Computed values

* Mg4ZnS2Te2Se in Cm, #8: BEEF-vdW hole effective mass (harmonic mean over directions) 0.692 m₀, energy relative to the composition-weighted average of Mg4ZnS2Se3 and Mg4ZnS2Te3 in their Imm2 forms -1.466 meV per atom
* ZnHgC4N4Se3S in P1: TASK (remark: doubtful) hole effective mass (harmonic mean over directions) 3.197 m₀
* NbIrSi in F-43m, #216: optB88-vdW hole effective mass (harmonic mean over directions) 0.376 m₀, Voigt–Reuss–Hill shear modulus 80.34 GPa, polycrystalline Young's modulus (Hill) 212.7 GPa, C11 285.3 GPa, C12 159.7 GPa
* CsRbH2I4 in I422, #97: PBEsol hole effective mass (harmonic mean over directions) 0.823 m₀, Voigt–Reuss–Hill shear modulus 4.49 GPa, polycrystalline Young's modulus (Hill) 11.63 GPa, C11 16.42 GPa, C12 9.22 GPa
* MgBeZn2Te4 in P3m1, #156: MS1 hole effective mass (harmonic mean over directions) 0.338 m₀
* AsSO3F in P21/m: LDA hole effective mass (harmonic mean over directions) 1.439 m₀
* BeCd2Se3 in P3m1: r2SCAN hole effective mass (harmonic mean over directions) 0.357 m₀
* LuScO2BrCl in Pmm2, #25: rVV10 (remark: doubtful) hole effective mass (harmonic mean over directions) 1.010 m₀
* HfZrTiS6 in P3m1, #156: vdW-DF-cx hole effective mass (harmonic mean over directions) 0.674 m₀
* Cs2Na2MgZnO4 in C2, #5: r2SCAN+D3(BJ)-ATM (remark: doubtful) hole effective mass (harmonic mean over directions) 2.126 m₀
* CsScSTe in R3m, #160: PBEsol hole effective mass (harmonic mean over directions) 0.326 m₀, Voigt–Reuss–Hill shear modulus 24.22 GPa, polycrystalline Young's modulus (Hill) 60.59 GPa, C11 70.60 GPa, C12 21.14 GPa
* LaNiBi in F-43m, #216: r2SCAN hole effective mass (harmonic mean over directions) 0.172 m₀
* Tl3TeCl in C2/m: rVV10 (remark: doubtful: the gap is so narrow that the bands may be inverted) hole effective mass (harmonic mean over directions) 0.453 m₀
* CIn4Cl6O in R3m, #160: HSE06+D3(BJ) (remark: doubtful) hole effective mass (harmonic mean over directions) 1.043 m₀
* Mg2GeSiN4 in I-4: PBEsol (remark: doubtful) hole effective mass (harmonic mean over directions) 1.381 m₀
* Sr2CaSbBr2Cl in P4/mmm: r2SCAN+D4 hole effective mass (harmonic mean over directions) 0.360 m₀, max. Γ phonon freq. (computed cell) 196.8 cm⁻¹
* SnGe7As8Se8 in P2, #3: r2SCAN+D3(BJ) (remark: doubtful) hole effective mass (harmonic mean over directions) 0.743 m₀
* HgB2C8N8 in P-3m1, #164: rVV10 (remark: doubtful) hole effective mass (harmonic mean over directions) 3.646 m₀
* Ba2Pb3SnS6 in C2, #5: r2SCAN (remark: doubtful) hole effective mass (harmonic mean over directions) 0.488 m₀
* Bi2STeI2 in P3m1: r2SCAN+D3(BJ) hole effective mass (harmonic mean over directions) 0.840 m₀
* Li2HgSiSe4 in I-42m, #121: HISS hole effective mass (harmonic mean over directions) 1.436 m₀, Voigt–Reuss–Hill shear modulus 18.00 GPa, polycrystalline Young's modulus (Hill) 47.03 GPa, C11 62.68 GPa, C12 40.37 GPa, C13 29.17 GPa
* Ag3SO4F in P-43m, #215: r2SCAN+D4 hole effective mass (harmonic mean over directions) 1.346 m₀
* ScBiS2 in P1, #1: MGGAC hole effective mass (harmonic mean over directions) 0.235 m₀
* CsRbLi4BiSb in Pmm2: mBJ (remark: doubtful) hole effective mass (harmonic mean over directions) 0.447 m₀
* LiNbRhGa in F-43m, #216: LDA hole effective mass (harmonic mean over directions) 0.238 m₀
* BaSrCa2Bi2O in I4mm, #107: MS2 hole effective mass (harmonic mean over directions) 0.184 m₀
* CsRbLi2S2 in P4mm, #99: LDA hole effective mass (harmonic mean over directions) 1.030 m₀
* KGeAs in P63mc: PBEsol hole effective mass (harmonic mean over directions) 0.261 m₀, Voigt–Reuss–Hill shear modulus 22.20 GPa, polycrystalline Young's modulus (Hill) 54.88 GPa, C11 71.10 GPa, C12 21.74 GPa
* YScGa2O4Se2 in I4mm, #107: AM05 hole effective mass (harmonic mean over directions) 0.696 m₀
* VIrPb in F-43m, #216: mBEEF hole effective mass (harmonic mean over directions) 0.825 m₀
* AgLiZnTe2 in P3m1: MVS hole effective mass (harmonic mean over directions) 0.393 m₀
* LaSbO4 in I41/a, #88: r2SCAN+D3(BJ)-ATM (remark: doubtful) hole effective mass (harmonic mean over directions) 4.011 m₀